Simulation summary

Task: estimate the HISS result for AuPdPtMg [Pmmm].
Answer: density of states within about 0.4 eV of the Fermi level 0.337 states/eV per atom

Q: What does DFT-PBEsol give for the point defect Sb_V (site 3 of 3) in SnV3O8 [P1] (1/9 substitution) (remark: doubtful: it relaxed to a cell whose proportions differ from the given one's by over 8%)?
A: The density of states within about 0.4 eV of the Fermi level is 0.415 states/eV per atom, the spin polarisation near the Fermi level is 79.94 %, the net spin moment of the cell is 8.999 μB and the largest spin moment on one atom is 1.049 μB.

Q: What does AM05 give for CuMnNiGeO6 [R3] (remark: not the ground state)?
A: The density of states within about 0.4 eV of the Fermi level is 0.484 states/eV per atom, the spin polarisation near the Fermi level is 33.96 % and the largest spin moment on one atom is 2.569 μB.

Q: What does DFT-PBEsol give for Ir3HfCa2 [P6_3/mmc]?
A: The density of states within about 0.4 eV of the Fermi level is 0.657 states/eV per atom, the shear modulus (Hill average) is 52.31 GPa, the Young's modulus (Hill average) is 140.2 GPa, the elastic constant C11 is 241.5 GPa, the elastic constant C12 is 94.69 GPa and the elastic constant C13 is 96.52 GPa.

Task: estimate the HSE12s result for VLaN2 [P3_121].
Answer: density of states within about 0.4 eV of the Fermi level 0.453 states/eV per atom

Q: What does DFT-PBEsol give for Pb substituting for Ga (9-fold site) in SrPt6Ga4 [P-6m2] (1 in 12)?
A: The density of states within about 0.4 eV of the Fermi level is 0.381 states/eV per atom.

Q: What does HSE06+D3(BJ) give for the point defect Te_Se (site 1 of 3) in Sn2TaS3Se3 [P3m1] (1/12 substitution)?
A: The density of states within about 0.4 eV of the Fermi level is 0.183 states/eV per atom.

Q: What does BLYP give for the point defect H_i^0 in Mo2WHfSi8 [Cmmm] (supercell of 24 atoms)?
A: The density of states within about 0.4 eV of the Fermi level is 0.217 states/eV per atom.

Q: What does r2SCAN+SOC give for ordered Sr2PtCd3Al2.5Ga1.5 [Fmm2]?
A: The density of states within about 0.4 eV of the Fermi level is 0.405 states/eV per atom.

Task: estimate the AM05 result for Ta7NbC4 [Pm].
Answer: density of states within about 0.4 eV of the Fermi level 0.280 states/eV per atom

Task: estimate the EV93 result for the point defect Cu_Ni in NiYbSb half-Heusler (1/8 substitution) (remark: 4f moments left out).
Answer: density of states within about 0.4 eV of the Fermi level 0.877 states/eV per atom, net spin moment of the cell 0.002 μB and largest spin moment on one atom 0.000 μB

Q: What does r2SCAN+SOC give for Sn3Ru2Ti3 [P-62m]?
A: The density of states within about 0.4 eV of the Fermi level is 0.519 states/eV per atom.